V2La2O3Te2 (I4/mmm) | r²SCAN | highest magnetic moment on any atom 1.96 μB | spontaneous magnetization 0.00 T | ferromagnetic stabilization energy relative to the lowest competing magnetic order -332 meV per magnetic atom